Calculated properties

Q: What does r²SCAN ΔSCF on r²SCAN+rVV10 geometries give for a surface Ga atom (bonded to 3 O, and to F of the adsorbate; 0.1 Å below the adsorbate-free surface's top heavy atom; one of 3 alike) beside intact adsorbed MoF6 on β-Ga2O3 (010) surface without adsorbates (adsorbed at an areal density of 0.73/nm²) (remark: its lab check passed, but had no case like this; the surface is metastable, as it has a lower form; partly dissociated, with a bond stretched by over 18%; its calibration, in a metal, may not carry over; at best metastable, as a reacted form is lower; a bond of the surface opens)?
A: The Ga 2p3/2 BE (vs. E_vac of the adsorbate-free surface, one-point calibration to experiment) is 1123.02 eV.

Q: What does HSE06 ΔSCF on r²SCAN+rVV10 geometries give for a surface Ga atom (bonded to 3 As, and to O of the adsorbate; 0.4 Å below the adsorbate-free surface's top heavy atom) beside intact adsorbed hexafluoroacetylacetone (enol) on bare GaAs(110) (coverage 0.74 per nm²) (remark: its lab check passed, but had no case like this; its calibration, in a metal, may not carry over)?
A: The Ga 2p3/2 BE (vs. E_vac of the adsorbate-free surface, one-point calibration to experiment) is 1121.86 eV.

Task: estimate the HSE06 ΔSCF on r²SCAN+rVV10 geometries result for a surface Ga atom (bonded to H and 3 N; 0.1 Å below the adsorbate-free surface's top heavy atom) beside reacted B2H6 (rearranged) on bare GaN (10-10) substrate (adsorbed at an areal density of 1.01/nm²) (remark: its lab check passed, but had no case like this; its calibration, in a metal, may not carry over; other products may be lower).
Answer: Ga 2p3/2 BE (vs. E_vac of the adsorbate-free surface, one-point calibration to experiment) 1122.47 eV

Q: What does PBEsol ΔSCF on r²SCAN+rVV10 geometries give for a Ga atom (bonded to 3 N, and to O of the surface) of intact adsorbed Ga(NMe2)3 on OH-terminated amorphous InGaZnO4 (6.9 OH nm⁻²) (adsorbed at an areal density of 0.86/nm²) (remark: its lab check passed, but had no case like this; one small patch, and a learned potential made the glass; the surface is metastable, as it has a lower form; its calibration, in a metal, may not carry over; a bond of the surface opens)?
A: The Ga 2p3/2 BE (vs. E_vac of the adsorbate-free surface, one-point calibration to experiment) is 1121.83 eV.